## Ba$_3$Ge$_2$Bi$_3$(OH)$_3$ (C2/m)
r2SCAN+rVV10 results
vacuum level offset ΔE$_{vac}$ between the two sides of an isolated layer: 0.00 eV

## CaZnPbAs$_2$ (P$\bar{3}$m1)
rev-vdW-DF2 results
vacuum level offset ΔE$_{vac}$ between the two sides of an isolated layer: 0.00 eV

## Tl$_2$Pb$_2$O$_3$ (R$\bar{3}$m)
vdW-DF3-opt2 results
vacuum level offset ΔE$_{vac}$ between the two sides of an isolated layer: 0.00 eV

## 2H-MoS2 (P63/mmc)
r2SCAN+rVV10 results
vacuum level offset ΔE$_{vac}$ between the two sides of an isolated layer: 0.00 eV